Crystal; Symmetry; Case; Functional; Remark; Substitution energy [eV]
Cs2AuBi; Cmcm; Te substituting for Bi, 1 in 8; PET-OMat-S (machine-learned potential); -; -0.82
Nb5Sn; C2/m; Al-for-Sn substitution (Al_Sn), 1 in 4; r2SCAN+SOC; doubtful: it includes the strain energy of another functional's geometry; -0.05
GaIn3O6; R-3; Mg-for-Ga substitution (Mg_Ga) (site 1 of 2), 1 in 4; PBEsol; -; 0.53
Ba2ZnSi2O7; C2/c; H substituting for O (site 4 of 4), 1 in 14; r2SCAN; -; 6.26
eta2-AlCu; C2/m; Pd substituting for Al (next to 5 Al and 6 Cu), 1 in 15; r2SCAN+SOC; doubtful: it includes the strain energy of another functional's geometry; -0.41
CrMn3V4; P4/mmm; W-for-Cr substitution (W_Cr), 1 in 4; SevenNet-l3i5 (machine-learned potential); -; 0.57
CuSbF6; Fm-3m; Ti substituting for Sb, 1 in 4; r2SCAN; -; -6.29
PdTe2; P-3m1; Cr substituting for Pd, 1 in 9; PET-OMat-S (machine-learned potential); -; 0.63
pyrochlore Lu2O7Ru2; -; Pb-for-Ru substitution (Pb_Ru), 1 in 8; r2SCAN+rVV10; -; 0.92
GeSi5; Amm2; C-for-Ge substitution (C_Ge), 1 in 12; PET-OMat-S (machine-learned potential); -; 1.40
B2SiTa5; Fmmm; In-for-Si substitution (In_Si), 1 in 4; PBEsol; -; 3.44
stannite Cu2SiTe4Zn; I-42m; Ge-for-Cu substitution (Ge_Cu), 1 in 10; SG4; doubtful: it includes the strain energy of another functional's geometry; 1.72
rocksalt AsIn; Fm-3m; P-for-As substitution (P_As), 1 in 16; PBEsol; -; 0.09
SZr; P4/nmm; Hf-for-Zr substitution (Hf_Zr), 1 in 16; r2SCAN+D3(BJ)-ATM; -; 0.51
Cu3MoTe4; P-43m; Se-for-Te substitution (Se_Te), 1 in 16; r2SCAN; -; -0.41
Fe2P2U; I4/mmm; Zr-for-U substitution (Zr_U), 1 in 5; PBEsol; -; -0.99
O7Sc3V; C2221; Mo-for-vanadium substitution (Mo_V), 1 in 4; PBEsol; -; 1.63
Au4Ba3Cu2; C2/m; Fe-for-Cu substitution (Fe_Cu), 1 in 6; r2SCAN; -; 1.33
RuSiTi; Pnma; Hf-for-Ti substitution (Hf_Ti), 1 in 8; PBEsol; -; -0.18
gamma-MoC; P-6m2; Li substituting for Mo, 1 in 18; HSE06; -; 4.34
Ni4Ti3; R-3; Ta-for-Ni substitution (Ta_Ni) (14-fold site), 1 in 16; MS-PBEl; -; 1.43
AgPt3; P-6m2; Au-for-Ag substitution (Au_Ag), 1 in 9; r2SCAN; -; 0.11
pyrite-type N2Pd; -; Sn-for-Pd substitution (Sn_Pd), 1 in 16; N12; doubtful; 1.07
TlHSnF6; P1; Sb substituting for Sn, 1 in 4; WC; doubtful: it includes the strain energy of another functional's geometry; 1.78